{"compound": "Mg6Hf2N6ClF", "space_group": "Fm-3m", "method": "a symmetry test for piezoelectricity", "maximum piezoelectric energy-harvesting FOM (e31,f)²/(ε_0ε_r) [GPa]": 0.0, "hydrostatic charge constant (dh) [pC/N]": 0.0, "largest shear piezoelectric strain constant [pC/N]": 0.0, "largest squared coupling factor of the thickness-shear mode [%]": 0.0}
{"compound": "ordered NaSn₀.₅Ge₀.₅I₁.₅Br₁.₅", "space_group": "P2₁/m, #11", "method": "a symmetry test for piezoelectricity", "maximum piezoelectric energy-harvesting FOM (e31,f)²/(ε_0ε_r) [GPa]": 0.0, "hydrostatic charge constant (dh) [pC/N]": 0.0, "largest shear piezoelectric strain constant [pC/N]": 0.0, "largest squared coupling factor of the thickness-shear mode [%]": 0.0}